Calculated properties

1. AuBaLiSe2 (space group Cmme), 197Au Mössbauer effect: r²SCAN+rVV10 gold quadrupole splitting Δ -4.91 mm/s, Au-site Vzz -42.4 ×10²¹ V/m², EFG asymmetry parameter η at the Au site 0.75
2. Fe2LiN3Sr2 (space group C2/c): r²SCAN smallest spin wave velocity 4.9 km/s
3. MoSe2Te4W2 (space group P3m1), conduction electrons: HSE06+SOC peak relaxation-time-normalized power factor at 300 K 4.7 ×10¹⁰ W/(m K² s), peak relaxation-time-normalized power factor at 600 K 9.8 ×10¹⁰ W/(m K² s)
4. KO8S2V (space group C2/m), T/K = 300: r²SCAN+U κL 2.0 W m⁻¹ K⁻¹, κ_lat without phonon-isotope scattering 2.0 W m⁻¹ K⁻¹, phonon thermal conductivity κph in grains of size 100 nm 1.8 W m⁻¹ K⁻¹, lattice thermal diffusivity (D_lat) 1.0 mm²/s, anharmonic phonon line width in % of frequency (heat-capacity-weighted average) 3.3